[PBEsol] diffusion of the pair of substitutional Ni and a vacancy on Ti sites along the (131) twin boundary in C54 TiSi2, cell setting with a < b < c (remark: not checked against measurements): segregation energy referenced to the identical defect in bulk TiSi₂ (negative values favor segregation) = -1.38 eV